Relaxed structures from a DFT study of Ga on Al's site near the interface of Al2O3 on GaN(0001)

They can include metastable forms and reference structures, such as a clean host or a free molecule. Learned potentials proposed many of the starting structures, and made any amorphous part.

A periodic cell (Al51Ga76H4N75O79, charge -2), relaxed in r2SCAN:
285
Lattice="11.4785 0 0 -0.4415 11.47 0 -0.3313 -0.3754 23.6772" pbc="T T T"
N 8.77 2.435 0.04
N 7.876 5.487 0.024
N 2.54 4.023 0.072
N 10.945 4.782 0.118
N 4.766 6.272 0.07
N 0.368 1.694 0.19
N 5.625 3.263 0.17
N 1.695 7.069 0.219
N 6.976 8.566 0.168
N 3.906 9.394 0.167
N 6.552 0.177 0.255
N 10.076 7.827 0.261
N 9.191 10.867 0.292
Ga 5.173 1.467 0.727
Ga 2.182 2.209 0.674
Ga 10.47 2.986 0.723
Ga 7.451 3.714 0.681
Ga 6.556 6.743 0.725
Ga 3.508 7.582 0.749
Ga 2.548 10.663 0.688
Ga 8.334 0.738 0.809
Ga 4.304 4.526 0.761
Ga 1.221 5.247 0.767
Ga 9.585 6.011 0.78
Ga 0.364 8.384 0.782
Ga 5.675 9.836 0.815
Ga 10.989 11.349 0.782
Ga 8.71 9.077 0.865
N 5.193 1.438 2.707
N 2.125 2.209 2.671
N 10.51 2.971 2.711
N 7.425 3.728 2.696
N 4.309 4.511 2.729
N 1.23 5.271 2.726
N 9.618 6.024 2.744
N 6.534 6.786 2.714
N 3.447 7.571 2.717
N 0.365 8.343 2.74
N 2.544 10.636 2.687
N 10.966 11.379 2.74
N 8.299 0.689 2.768
N 8.734 9.087 2.804
N 5.653 9.859 2.764
Ga 3.432 0.938 3.348
Ga 0.363 1.703 3.344
Ga 5.653 3.227 3.319
Ga 2.549 3.985 3.349
Ga 7.848 5.505 3.35
Ga 3.869 9.366 3.346
Ga 6.526 0.182 3.373
Ga 8.743 2.474 3.369
Ga 10.944 4.749 3.361
Ga 4.767 6.291 3.35
Ga 1.682 7.054 3.358
Ga 10.073 7.808 3.373
Ga 6.962 8.567 3.388
Ga 0.807 10.118 3.387
Ga 9.187 10.885 3.382
N 6.52 0.177 5.334
N 3.424 0.931 5.319
N 0.347 1.688 5.318
N 8.738 2.458 5.338
N 5.642 3.221 5.295
N 2.538 3.982 5.319
N 10.94 4.748 5.329
N 7.847 5.516 5.313
N 4.756 6.295 5.312
N 1.663 7.047 5.321
N 10.065 7.809 5.335
N 6.962 8.589 5.347
N 3.864 9.361 5.317
N 0.787 10.106 5.344
N 9.181 10.88 5.347
Ga 7.403 3.733 5.948
Ga 4.316 4.498 5.918
Ga 6.53 6.797 5.948
Ga 3.427 7.574 5.943
Ga 11.386 -0.091 5.99
Ga 8.285 0.672 5.983
Ga 5.189 1.444 5.958
Ga 2.102 2.198 5.973
Ga 10.506 2.961 5.968
Ga 1.222 5.265 5.969
Ga 9.61 6.024 5.958
Ga 0.345 8.322 5.983
Ga 8.742 9.09 5.971
Ga 5.628 9.869 5.973
Ga 2.543 10.624 5.987
N 5.169 1.439 7.919
N 2.089 2.191 7.941
N 10.503 2.948 7.931
N 7.399 3.728 7.904
N 4.314 4.501 7.868
N 1.21 5.264 7.943
N 9.599 6.018 7.914
N 6.535 6.81 7.895
N 3.413 7.578 7.894
N 0.338 8.316 7.944
N 8.751 9.087 7.927
N 5.615 9.883 7.937
N 2.524 10.621 7.947
N -0.095 -0.111 7.955
N 8.273 0.656 7.951
Ga 5.626 3.222 8.528
Ga 2.563 3.982 8.526
Ga 4.753 6.301 8.476
Ga 6.968 8.611 8.531
Ga 6.492 0.199 8.62
Ga 3.417 0.923 8.603
Ga 0.327 1.66 8.61
Ga 8.724 2.449 8.551
Ga 10.901 4.743 8.567
Ga 7.832 5.514 8.556
Ga 1.669 7.059 8.579
Ga 10.055 7.789 8.59
Ga 3.849 9.351 8.582
Ga 0.777 10.082 8.64
Ga 9.177 10.864 8.612
N 4.755 6.321 10.385
N 8.721 2.448 10.487
N 5.616 3.231 10.467
N 2.588 3.981 10.48
N 10.876 4.732 10.536
N 7.801 5.503 10.514
N 10.055 7.756 10.538
N 6.969 8.652 10.46
N 3.83 9.356 10.531
N 6.448 0.253 10.612
N 3.381 0.92 10.57
N 0.307 1.623 10.588
N 1.68 7.037 10.555
N 0.78 10.03 10.616
N 9.181 10.865 10.57
Ga 1.217 5.226 10.997
Ga 2.072 2.218 11.14
Ga 10.462 2.925 11.139
Ga 7.38 3.702 11.103
Ga 4.366 4.568 11.062
Ga 6.486 6.837 11.055
Ga 5.615 9.887 11.119
Ga 8.272 0.677 11.222
Ga 9.535 6.009 11.249
Ga 3.472 7.552 11.158
Ga 8.741 9.075 11.159
Ga 5.075 1.551 11.265
Ga 0.321 8.237 11.275
Ga 2.521 10.604 11.277
Ga -0.543 11.282 11.327
H 8.407 0.729 12.767
O 4.832 4.807 12.849
O 1.123 5.071 12.828
O 6.541 7.279 12.809
O 7.305 3.258 12.925
O 3.818 7.362 12.948
O 5.336 9.882 12.94
O 1.782 2.457 12.952
O 8.99 8.869 12.978
O 4.578 2.129 13.085
O 10.407 2.958 13.058
O 9.099 6.078 13.073
O -0.324 10.805 13.148
O 0.216 7.904 13.168
O 2.573 10.848 13.155
Al 8.053 7.501 13.727
Al 5.632 3.432 13.811
Al 0.512 3.616 13.768
Al 8.771 2.733 13.91
Al 5.256 8.194 13.874
Al 0.791 6.408 13.951
Al 4.181 10.719 13.998
Al 3.931 5.856 14.06
Al 10.462 9.188 14.142
Al 3.016 2.52 14.277
Al 1.408 -0.204 14.365
O -0.273 5.151 14.811
Al 9.393 5.658 14.841
O 2.312 6.283 14.838
O 6.884 8.456 14.853
O 8.593 1.288 14.958
O 4.086 3.971 14.975
O 4.202 9.304 15.036
O 5.335 0.498 15.115
O 8.991 3.938 15.121
O 5.037 6.74 15.074
O 9.772 7.567 15.077
O 2.736 0.885 15.17
O 1.519 3.195 15.213
O 6.519 2.99 15.334
O 7.585 5.938 15.284
O 0.656 9.775 15.289
O 9.332 10.155 15.293
O 0.09 0.88 15.486
Al 6.93 1.133 15.75
Al 9.898 0.372 15.86
Al 7.837 9.441 15.95
Al 7.526 4.263 16.206
Al 6.431 7.03 16.2
Al 4.068 0.731 16.393
Al 0.967 2.057 16.499
O 7.008 10.853 16.465
Al 2.24 6.553 16.59
Al -0.249 4.915 16.656
Al 4.018 9.113 16.748
Al 4.429 4.138 16.845
O 9.647 5.732 16.863
O 2.431 8.282 16.929
O 0.591 6.37 17.017
Al 9.689 7.524 16.972
O 7.959 8.015 17.024
Al 0.916 9.328 16.973
O 4.046 2.356 17.054
O 6.007 5.052 17.181
O 0.069 3.35 17.36
O 3.215 5.365 17.382
O 5.285 8.001 17.359
O 10.736 8.904 17.413
O 3.882 10.78 17.416
O 6.837 1.491 17.467
O 9.572 0.59 17.58
O 1.859 1.262 17.84
O 8.364 3.874 17.751
Al 7.818 0.131 18.08
O 1.5 10.035 18.529
Al 9.026 5.308 18.639
Al 3.245 2.357 18.706
Ga 7.188 2.735 18.849
O 9.746 7.18 18.926
O 4.356 3.832 18.959
Al 5.079 7.758 19.097
Al 10.139 9.175 19.103
O 8.466 10.077 19.061
Al 5.936 4.729 19.196
O 5.956 10.881 19.166
Al 1.248 0.175 19.266
Al 0.282 3.385 19.264
O 2.03 3.618 19.263
O 10.72 4.873 19.282
Al 3.039 5.198 19.294
Al 4.158 10.801 19.311
Al 10.028 0.69 19.428
O 1.761 6.631 19.427
O 3.754 8.921 19.355
O 10.733 10.794 19.474
O 3.609 0.833 19.635
O 8.409 1.487 19.635
O -0.018 1.706 19.565
O 4.704 6.141 19.625
Al 1.947 8.486 19.576
O 7.58 5.437 19.736
Al -0.113 6.594 19.709
Al 7.034 9.781 19.931
O 6.483 8.174 20.003
O 0.126 8.43 20.01
O 1.649 -0.175 21.103
O 0.532 3.658 21.327
O 3.03 5.128 21.255
O 4.032 10.67 21.301
O 2.049 8.726 21.41
O 9.604 0.591 21.486
O 8.947 3.805 21.497
O 5.804 4.651 21.499
O 10.741 6.245 21.46
Al 3.269 0.561 21.554
O 6.62 1.876 21.597
Al 8.365 1.953 21.585
O 3.573 2.421 21.608
Al 7.629 5.133 21.588
Al 0.479 9.656 21.634
O 10.033 9.207 21.672
O 7.303 9.817 21.671
Al 2.238 3.668 21.83
Al 4.493 5.926 21.788
O 8.009 6.941 21.78
O 4.837 7.708 21.783
Al 10.585 4.474 21.905
Al 6.648 8.118 21.903
Al 5.318 2.906 21.96
Al 3.667 9.065 21.973
Al 9.654 7.488 22.096
Al 8.87 10.491 22.135
H -0.024 1.276 22.845
H 6.238 -0.178 22.909
H 1.359 6.706 22.874
N 3.133 0.553 23.624
N 0.471 9.74 23.653

A periodic cell (Al51Ga76H4N75O79, charge -1, net moment 1 μB), relaxed in r2SCAN:
285
Lattice="11.4785 0 0 -0.4415 11.47 0 -0.3313 -0.3754 23.6772" pbc="T T T"
N 8.759 2.434 0.013
N 7.871 5.49 0.042
N 5.622 3.253 0.139
N 2.536 4.02 0.087
N 10.953 4.785 0.127
N 4.755 6.272 0.135
N 6.549 0.172 0.241
N 0.361 1.691 0.185
N 1.691 7.067 0.232
N 6.972 8.555 0.165
N 3.902 9.385 0.174
N 10.069 7.823 0.251
N 9.189 10.861 0.288
Ga 5.166 1.462 0.72
Ga 2.175 2.203 0.682
Ga 10.466 2.986 0.719
Ga 7.44 3.712 0.68
Ga 2.543 10.655 0.698
Ga 8.332 0.733 0.8
Ga 4.302 4.506 0.783
Ga 1.223 5.247 0.789
Ga 9.586 6.008 0.789
Ga 6.557 6.742 0.758
Ga 3.491 7.586 0.787
Ga 0.356 8.379 0.789
Ga 5.671 9.829 0.819
Ga 10.986 11.346 0.785
Ga 8.706 9.072 0.867
N 5.189 1.436 2.698
N 2.12 2.206 2.673
N 10.503 2.969 2.703
N 7.419 3.724 2.69
N 4.308 4.503 2.74
N 1.228 5.27 2.739
N 9.615 6.022 2.748
N 6.531 6.785 2.731
N 3.44 7.571 2.74
N 0.358 8.34 2.742
N 2.54 10.632 2.69
N 10.961 11.376 2.738
N 8.295 0.689 2.756
N 8.729 9.085 2.802
N 5.651 9.856 2.763
Ga 3.429 0.935 3.349
Ga 0.357 1.701 3.344
Ga 5.651 3.219 3.326
Ga 6.523 0.181 3.369
Ga 8.739 2.471 3.368
Ga 2.545 3.98 3.359
Ga 10.939 4.746 3.365
Ga 7.846 5.5 3.356
Ga 4.762 6.287 3.361
Ga 1.673 7.054 3.373
Ga 10.068 7.807 3.38
Ga 6.959 8.569 3.397
Ga 3.867 9.367 3.358
Ga 0.802 10.116 3.39
Ga 9.182 10.883 3.38
N 6.517 0.177 5.329
N 3.421 0.931 5.318
N 0.342 1.689 5.316
N 8.734 2.458 5.334
N 5.639 3.219 5.298
N 2.534 3.982 5.324
N 10.935 4.747 5.33
N 7.843 5.514 5.316
N 4.752 6.294 5.32
N 1.657 7.048 5.331
N 10.06 7.809 5.339
N 3.861 9.362 5.323
N 0.782 10.105 5.344
N 9.176 10.88 5.343
N 6.958 8.591 5.352
Ga 7.401 3.732 5.949
Ga 4.313 4.496 5.921
Ga 3.422 7.575 5.948
Ga 11.381 -0.091 5.987
Ga 8.282 0.673 5.98
Ga 5.185 1.442 5.958
Ga 2.098 2.197 5.973
Ga 10.501 2.961 5.968
Ga 1.217 5.265 5.972
Ga 9.607 6.023 5.96
Ga 6.527 6.796 5.95
Ga 0.34 8.324 5.988
Ga 8.739 9.092 5.974
Ga 5.625 9.871 5.975
Ga 2.538 10.625 5.988
N 8.27 0.66 7.947
N 5.166 1.44 7.919
N 2.085 2.192 7.94
N 10.498 2.951 7.931
N 7.395 3.729 7.904
N 4.31 4.503 7.87
N 1.206 5.266 7.946
N 9.595 6.019 7.917
N 6.532 6.813 7.897
N 3.409 7.582 7.898
N 0.334 8.319 7.948
N 8.749 9.09 7.93
N 5.612 9.886 7.939
N 2.518 10.621 7.947
N -0.097 -0.11 7.952
Ga 8.72 2.452 8.548
Ga 5.623 3.223 8.524
Ga 2.558 3.984 8.522
Ga 4.749 6.304 8.472
Ga 6.964 8.615 8.527
Ga 6.492 0.201 8.616
Ga 3.412 0.922 8.597
Ga 0.322 1.661 8.603
Ga 10.898 4.745 8.567
Ga 7.828 5.515 8.553
Ga 1.664 7.061 8.578
Ga 10.051 7.79 8.588
Ga 3.845 9.356 8.582
Ga 0.774 10.084 8.641
Ga 9.174 10.871 8.605
N 4.75 6.327 10.382
N 8.717 2.455 10.486
N 5.612 3.233 10.464
N 2.584 3.985 10.478
N 10.873 4.736 10.541
N 7.795 5.506 10.514
N 10.052 7.757 10.541
N 6.966 8.66 10.458
N 3.828 9.365 10.535
N 6.451 0.258 10.61
N 3.375 0.919 10.566
N 0.3 1.625 10.582
N 1.676 7.041 10.556
N 0.777 10.032 10.622
N 9.18 10.877 10.565
Ga 4.362 4.571 11.049
Ga 1.215 5.229 10.995
Ga 6.482 6.843 11.043
Ga 2.065 2.219 11.122
Ga 10.459 2.927 11.133
Ga 7.375 3.705 11.097
Ga 3.467 7.56 11.142
Ga 8.742 9.088 11.136
Ga 5.613 9.897 11.116
Ga 8.273 0.686 11.218
Ga 5.072 1.548 11.244
Ga 9.529 6.01 11.241
Ga 0.318 8.238 11.277
Ga 2.517 10.61 11.282
Ga -0.544 11.288 11.323
H 8.424 0.755 12.765
O 4.839 4.814 12.839
O 1.134 5.075 12.83
O 6.538 7.296 12.799
O 1.763 2.449 12.935
O 7.296 3.251 12.926
O 3.814 7.38 12.94
O 5.332 9.909 12.943
O 9.003 8.904 12.963
O 4.57 2.113 13.07
O 10.402 2.962 13.058
O 9.074 6.088 13.074
O 0.217 7.904 13.181
O -0.32 10.811 13.151
O 2.566 10.869 13.17
Al 8.073 7.538 13.674
Al 5.626 3.416 13.779
Al 0.508 3.62 13.757
Al 5.246 8.218 13.848
Al 8.77 2.726 13.899
Al 3.936 5.884 14.027
Al 0.807 6.407 13.959
Al 4.177 10.746 14.011
Al 10.482 9.21 14.126
Al 3.005 2.508 14.234
Al 1.413 -0.202 14.362
O -0.285 5.162 14.805
Al 9.375 5.665 14.84
O 6.895 8.468 14.821
O 4.071 3.938 14.925
O 2.331 6.264 14.851
O 8.574 1.304 14.984
O 4.204 9.314 15.031
O 8.96 3.946 15.106
O 5.041 6.746 15.071
O 9.729 7.579 15.069
O 5.288 0.523 15.161
O 2.709 0.917 15.183
O 1.52 3.211 15.198
O 6.48 2.982 15.344
O 0.666 9.776 15.292
O 9.355 10.188 15.287
O 7.556 5.93 15.351
O 0.089 0.894 15.506
Al 6.898 1.143 15.757
Al 9.901 0.403 15.871
Al 7.87 9.455 15.892
Al 6.452 7.137 16.145
Al 7.493 4.271 16.18
Al 3.995 0.75 16.447
O 6.973 10.828 16.403
Al 1.01 2.058 16.492
Al -0.233 4.902 16.645
Al 2.279 6.5 16.617
Al 4.428 4.103 16.707
Al 4.01 9.123 16.739
O 9.661 5.726 16.863
O 2.448 8.247 16.934
O 0.626 6.334 17.031
Al 9.667 7.52 16.961
O 7.953 8.054 17.006
Al 0.922 9.292 16.965
O 4.095 2.383 17.121
O 5.97 4.909 17.23
O 5.297 8.025 17.341
O 0.092 3.339 17.364
O 3.245 5.266 17.399
O 10.736 8.872 17.404
O 3.882 10.781 17.433
O 6.873 1.444 17.515
O 9.526 0.591 17.6
O 8.351 3.893 17.728
O 1.933 1.242 17.814
Al 7.817 -0.014 18.016
O 1.498 10.015 18.514
Al 9.047 5.321 18.644
Al 3.315 2.365 18.779
Ga 7.354 2.705 18.776
O 9.713 7.156 18.929
O 8.437 10.058 19.016
Al 5.881 4.815 19.134
Al 5.07 7.776 19.077
Al 10.146 9.177 19.09
Al 1.266 0.162 19.246
O 4.475 3.719 19.24
O 5.976 10.867 19.174
Al 0.322 3.388 19.269
O 2.077 3.621 19.26
O 10.728 4.862 19.277
Al 3.066 5.185 19.34
Al 4.164 10.789 19.329
Al 10.059 0.734 19.446
O 1.78 6.615 19.428
O 3.754 8.927 19.359
O 10.722 10.802 19.434
O 0.058 1.694 19.547
O 4.681 6.153 19.522
Al 1.947 8.475 19.573
O 3.62 0.81 19.66
O 8.578 1.728 19.714
O 7.547 5.307 19.727
Al -0.103 6.584 19.7
Al 7.039 9.746 19.939
O 6.478 8.143 19.996
O 0.123 8.415 19.979
O 1.646 -0.201 21.094
O 0.541 3.669 21.311
O 3.04 5.139 21.29
O 4.039 10.655 21.317
O 6.644 2.056 21.432
O 2.043 8.709 21.407
O 9.588 0.57 21.466
O 8.968 3.86 21.54
O 10.766 6.257 21.454
Al 3.257 0.543 21.575
Al 8.401 2.016 21.6
O 3.541 2.407 21.625
O 5.789 4.717 21.55
Al 7.612 5.122 21.641
O 8.014 6.92 21.748
O 10.038 9.2 21.651
Al 0.484 9.647 21.651
O 7.313 9.785 21.668
O 4.828 7.685 21.779
Al 5.281 2.955 21.921
Al 2.236 3.669 21.855
Al 10.607 4.498 21.921
Al 4.473 5.924 21.91
Al 6.645 8.089 21.908
Al 3.659 9.049 21.983
Al 9.657 7.481 22.087
Al 8.873 10.478 22.137
H -0.019 1.268 22.841
H 6.224 -0.215 22.896
H 1.362 6.705 22.887
N 3.123 0.542 23.627
N 0.467 9.733 23.655

A periodic cell (Al51Ga76H4N75O79), relaxed in HSE06:
285
Lattice="11.4785 0 0 -0.4415 11.47 0 -0.3313 -0.3754 23.6772" pbc="T T T"
N 7.856 5.498 0.049
N 0.792 10.088 0.045
N 8.736 2.458 0.122
N 2.522 4.006 0.071
N 10.949 4.784 0.132
N 6.534 0.172 0.241
N 0.332 1.688 0.2
N 4.742 6.267 0.182
N 6.956 8.555 0.16
N 3.899 9.364 0.19
N 1.678 7.063 0.26
N 10.04 7.832 0.299
N 9.152 10.89 0.287
Ga 5.155 1.484 0.675
Ga 2.155 2.197 0.7
Ga 7.348 3.739 0.679
Ga 2.542 10.629 0.746
Ga 10.47 3.008 0.779
Ga 4.305 4.467 0.752
Ga 1.222 5.241 0.801
Ga 9.571 6.003 0.808
Ga 6.551 6.751 0.779
Ga 3.474 7.575 0.826
Ga 0.337 8.358 0.839
Ga 5.662 9.829 0.831
Ga 10.962 11.337 0.803
Ga 8.295 0.73 0.856
Ga 8.68 9.086 0.888
N 5.18 1.443 2.667
N 2.107 2.204 2.673
N 10.496 2.973 2.728
N 7.39 3.73 2.68
N 4.301 4.491 2.716
N 1.223 5.263 2.745
N 6.526 6.788 2.738
N 2.536 10.624 2.711
N 10.949 11.375 2.745
N 8.283 0.693 2.783
N 9.607 6.016 2.758
N 3.431 7.564 2.762
N 0.348 8.331 2.773
N 8.717 9.092 2.811
N 5.643 9.856 2.767
Ga 3.427 0.938 3.343
Ga 5.634 3.216 3.334
Ga 6.502 0.186 3.37
Ga 0.349 1.698 3.361
Ga 8.72 2.485 3.375
Ga 2.543 3.977 3.362
Ga 10.937 4.751 3.389
Ga 7.835 5.499 3.365
Ga 4.757 6.273 3.36
Ga 1.667 7.044 3.396
Ga 10.052 7.804 3.393
Ga 6.951 8.569 3.409
Ga 3.864 9.358 3.375
Ga 0.791 10.113 3.404
Ga 9.174 10.885 3.402
N 6.512 0.181 5.319
N 3.418 0.935 5.304
N 0.341 1.691 5.319
N 8.733 2.469 5.331
N 5.637 3.223 5.296
N 2.534 3.982 5.322
N 10.937 4.748 5.342
N 7.842 5.515 5.317
N 4.753 6.288 5.314
N 1.658 7.04 5.343
N 10.055 7.806 5.343
N 3.861 9.355 5.326
N 0.778 10.104 5.346
N 9.177 10.88 5.349
N 6.96 8.587 5.351
Ga 5.181 1.447 5.949
Ga 4.31 4.498 5.927
Ga 11.384 -0.087 5.991
Ga 8.282 0.68 5.966
Ga 2.098 2.199 5.973
Ga 10.502 2.962 5.978
Ga 7.399 3.736 5.956
Ga 1.218 5.259 5.987
Ga 9.604 6.022 5.968
Ga 6.524 6.794 5.953
Ga 3.426 7.565 5.951
Ga 0.338 8.318 5.987
Ga 8.739 9.09 5.977
Ga 5.629 9.87 5.961
Ga 2.538 10.627 5.973
N -0.083 -0.1 7.946
N 8.285 0.668 7.92
N 5.169 1.45 7.896
N 2.089 2.197 7.935
N 10.511 2.951 7.938
N 7.405 3.738 7.908
N 4.309 4.509 7.871
N 9.6 6.018 7.918
N 6.535 6.813 7.898
N 3.42 7.571 7.9
N 0.34 8.309 7.94
N 8.757 9.089 7.926
N 5.626 9.883 7.909
N 2.525 10.625 7.92
N 1.21 5.258 7.957
Ga 8.731 2.452 8.541
Ga 5.626 3.231 8.508
Ga 2.565 3.978 8.535
Ga 4.762 6.299 8.488
Ga 6.969 8.617 8.519
Ga 3.858 9.362 8.535
Ga 6.503 0.204 8.561
Ga 3.417 0.926 8.575
Ga 0.338 1.665 8.62
Ga 10.898 4.746 8.578
Ga 7.836 5.528 8.56
Ga 1.671 7.053 8.572
Ga 10.058 7.786 8.583
Ga 0.782 10.08 8.608
Ga 9.186 10.877 8.579
N 5.621 3.251 10.439
N 4.776 6.32 10.411
N 6.475 0.259 10.512
N 3.392 0.919 10.53
N 8.737 2.457 10.478
N 2.596 3.977 10.493
N 7.806 5.534 10.524
N 10.061 7.752 10.536
N 6.978 8.672 10.451
N 3.847 9.375 10.473
N 9.208 10.884 10.527
N 0.331 1.629 10.614
N 10.87 4.743 10.554
N 1.694 7.026 10.556
N 0.794 10.013 10.571
Ga 7.386 3.718 11.048
Ga 1.219 5.214 11.001
Ga 10.472 2.929 11.144
Ga 4.37 4.559 11.067
Ga 6.504 6.875 11.073
Ga 3.486 7.59 11.079
Ga 8.765 9.107 11.092
Ga 5.619 9.93 11.068
Ga 8.275 0.675 11.172
Ga 5.124 1.524 11.176
Ga 2.111 2.209 11.165
Ga 0.332 8.23 11.246
Ga 2.531 10.605 11.199
Ga 9.529 6.021 11.273
Ga -0.516 11.263 11.293
H 8.321 0.636 12.713
O 1.103 5.017 12.833
O 6.578 7.398 12.837
O 7.313 3.352 12.87
O 4.78 4.788 12.912
O 3.892 7.527 12.879
O 9.072 8.953 12.919
O 5.306 10.027 12.879
O 4.724 1.965 12.962
O 1.848 2.436 12.996
O 10.41 3.003 13.087
O 9.037 6.134 13.137
O 0.222 7.832 13.147
O -0.252 10.689 13.09
O 2.543 10.813 13.08
Al 5.608 3.316 13.747
Al 8.136 7.669 13.666
Al 0.554 3.559 13.775
Al 5.292 8.42 13.803
Al 8.734 2.915 13.889
Al 4.054 6.092 13.9
Al 0.851 6.37 13.931
Al 4.136 10.932 13.967
Al 10.568 9.182 14.067
Al 1.132 11.078 14.299
Al 2.93 2.352 14.421
O 2.451 6.195 14.735
O 8.69 1.345 14.761
O -0.261 5.245 14.849
O 6.968 8.644 14.844
Al 9.364 5.749 14.916
O 5.582 0.484 15.002
O 4.146 3.581 14.988
O 4.262 9.45 14.982
O 5.08 6.887 15.065
O 9.639 7.638 15.098
O 0.479 0.75 15.183
O 3.129 0.703 15.167
O 6.672 2.985 15.215
O 8.964 4.045 15.177
O 0.703 9.561 15.222
O 9.456 10.262 15.204
Al 10.198 0.512 15.346
O 1.437 3.1 15.3
Al 7.06 1.185 15.59
O 7.532 5.98 15.654
Al 7.975 9.658 15.921
Al 6.501 7.354 16.12
Al 7.434 4.263 16.258
Al 4.541 0.853 16.493
Al 2.469 6.523 16.471
Al 0.705 2.013 16.615
O 7.278 11.105 16.556
Al 4.317 3.961 16.714
Al -0.109 5.162 16.65
Al 4.097 9.189 16.671
O 10.41 1.503 16.788
O 0.762 6.665 16.808
O 2.647 8.226 16.839
Al 0.959 8.958 16.868
O 9.757 5.852 16.959
Al 9.595 7.629 17.017
O 7.961 8.301 17.074
O 6.182 1.452 17.203
O 3.831 2.36 17.283
O 5.891 4.54 17.346
O 3.191 5.213 17.397
O 5.344 8.077 17.36
O 10.737 8.91 17.437
O 0.153 3.647 17.483
O 4.007 10.777 17.473
O 8.437 3.909 17.767
Ga 9.508 2.493 17.99
Al 7.14 0.345 18.074
O 1.545 1.403 18.119
O 1.533 9.813 18.451
Al 9.047 5.405 18.711
O 8.479 1.142 18.797
Al 3.295 2.311 18.968
O 9.673 7.218 19.01
Al 5.068 7.688 19.069
Al 10.283 9.33 19.113
Al 1.546 -0.04 19.177
Al 5.883 4.642 19.177
O 5.912 10.783 19.259
O -0.624 11.042 19.294
Al 0.324 3.498 19.362
O 2.155 3.678 19.382
O 10.699 4.973 19.426
Al 2.923 5.329 19.377
O 4.638 6.017 19.398
O 1.648 6.642 19.44
O 3.739 8.817 19.434
O 8.698 10.117 19.401
Al 4.098 10.651 19.374
O 10.589 2.214 19.503
O 3.396 0.592 19.604
Al 9.88 0.52 19.698
O 4.815 3.274 19.67
O 7.516 5.219 19.719
Al 1.93 8.447 19.65
Al -0.22 6.674 19.83
Al 7.122 9.686 19.884
O 6.488 8.102 19.954
O 0.096 8.502 20.086
O 1.582 -0.296 21.128
O 0.532 3.651 21.304
O 3.042 5.153 21.304
O 3.973 10.619 21.333
O 9.335 0.641 21.429
O 6.731 2.098 21.359
O 3.404 2.285 21.549
O 5.793 4.777 21.55
O 2.029 8.639 21.471
Al 5.237 2.948 21.556
O 8.955 3.861 21.589
O 10.762 6.314 21.56
Al 3.158 0.454 21.674
Al 7.589 5.133 21.659
O 8.011 6.923 21.739
O 7.241 9.759 21.651
Al 2.234 3.65 21.849
O 4.822 7.641 21.752
O 10.031 9.263 21.763
Al 0.474 9.591 21.774
Al 8.342 2.138 21.915
Al 10.599 4.517 21.929
Al 6.623 8.071 21.901
Al 4.472 5.898 22.001
Al 3.653 9 22.011
Al 8.767 10.479 22.144
Al 9.618 7.528 22.153
H 6.239 -0.236 22.899
H -0.028 1.292 22.859
H 1.347 6.716 22.919
N 3.087 0.512 23.653
N 5.254 2.866 23.659
